DFT results

Task: estimate the r²SCAN+rVV10 result for Hf(NEt2)4 adsorbed on TiN(111), with a full layer of O in the places of the next N (coverage 0.68 per nm², intact) (remark: an idealized termination; a bond of the surface opens).
Answer: net charge of the adsorbed species by Bader partitioning 0.31 e and Φ(with adsorbate) − Φ(without adsorbate) -2.04 eV

Q: What does rev-vdW-DF2 give for CF3C(O)2CHC(CF3)O adsorbed on Rh(111)?
A: The net charge of the adsorbed species by Bader analysis is -1.41 e, the adsorption-induced work function change at a coverage of one adsorbate per 1.57 nm² is 0.48 eV and the highest harmonic vibrational frequency of the adsorbate is 3050 cm^-1.

Task: estimate the rev-vdW-DF2 result for SiO adsorbed on Mo(110) precovered with 16.9 Si per nm² (1.12 nm² cell).
Answer: net charge of the adsorbed species by Bader analysis -0.66 e, change in surface work function after adsorption 0.15 eV and highest harmonic vibrational frequency of the adsorbate 667 cm^-1

Q: What does r²SCAN+rVV10 give for HfCp2Me2 adsorbed on amorphous HfO2 with 6.7 OH per nm² (coverage 0.84 per nm², intact) (remark: one small patch, and a learned potential made the glass)?
A: The net charge of the adsorbed species by Bader partitioning is 0.01 e and the vacuum level shift upon adsorption is 0.10 eV.